DFT results

formula & symmetry & theory & remark & energy of mixing from Si5C7 and Ge5C7 in the Cm structure [meV/atom] \\
\hline
Si$_2$Ge$_3$C$_7$ & Cm & r2SCAN & doubtful: the cell and its end members may not have kept one structure & 22.65 \\